DFT results

Crystal; Space group; Method; Result
Sr2AgSbO6; P21/c; DFT (r2SCAN); "b-axis hole mass mh,b 1.9 m0; m* of holes at 2° from the normal to (100) 2.9 m0; valence-band hole effective mass at an angle of 2° to c 6.5 m0"
C3H9BF3P; P21/m; r2SCAN+rVV10; "c-axis hole effective mass 0.84 m0; b-axis hole mass mh,b 12 m0"
CsK3Zn2Sn2; Pm; DFT (r2SCAN); "valence-band hole effective mass at an angle of 11° to c 0.97 m0; b-axis hole mass mh,b 2.2 m0; m* of holes at 11° from the normal to (100) 3.8 m0"
betaII-lithium zinc silicate; -; DFT (r2SCAN); "hole effective mass along [100] 2.3 m0; c-axis hole effective mass 6.5 m0; b-axis hole mass mh,b 22 m0"
SrBiCoRuO6; Pc; r2SCAN+U; "hole effective mass at 14° from the c* axis 4.7 m0; b-axis hole mass mh,b 6.4 m0; hole eff. mass (14° from a) 7.7 m0"
Cs2RbMn3Cl9; R-3m; r2SCAN+U+rVV10; mh* (ab plane) 4.7 m0
Na5AlO4 (pentasodium aluminate); Pmmn; DFT (r2SCAN); "hole effective mass along [100] 5.1 m0; c-axis hole effective mass 9.4 m0; b-axis hole mass mh,b 11 m0"
AgSi2BO6; C2/c; DFT (r2SCAN); "hole effective mass at 9° from the c* axis 2.3 m0; b-axis hole mass mh,b 5.6 m0; hole eff. mass (9° from a) 8.5 m0"
C16H20N2; P21/c; r2SCAN+rVV10; "effective hole mass mh along the reciprocal axis a* 1.9 m0; b-axis hole mass mh,b 5.3 m0; c-axis hole effective mass 6.9 m0"
Ca(BF4)2; C2/c; DFT (r2SCAN); "valence-band hole effective mass at an angle of 3° to c 18 m0; b-axis hole mass mh,b 42 m0; m* of holes at 3° from the normal to (100) 43 m0"
PbP2O6; P21/c; DFT (r2SCAN); "hole eff. mass (4° from a) 3.9 m0; b-axis hole mass mh,b 41 m0; hole effective mass at 4° from the c* axis 46 m0"
RbPb2MoF8; P2/m; r2SCAN+U; "hole mass along an axis tilted 12° from [101] 11 m0; hole eff. mass (22° from a) 33 m0"
TlSrTeBr; R3m; r2SCAN+rVV10; "mh* (ab plane) 1.2 m0; c-axis hole effective mass 0.43 m0"
Cr(NH3)3Br3; P-1; r2SCAN+U+rVV10; "hole mass along an axis tilted 4° from [01−1] 2.2 m0; hole mass along an axis tilted 20° from [1−1−1] 4.6 m0; hole mass along an axis tilted 27° from [110] 27 m0"
KTi2F7; P2/m; r2SCAN+U; "valence-band hole effective mass at an angle of 12° to c 21 m0; b-axis hole mass mh,b 36 m0"
AgHfO(AsO4); C2/c; DFT (r2SCAN); "hole effective mass at 13° from the c* axis 6.0 m0; hole eff. mass (13° from a) 7.7 m0; b-axis hole mass mh,b 25 m0"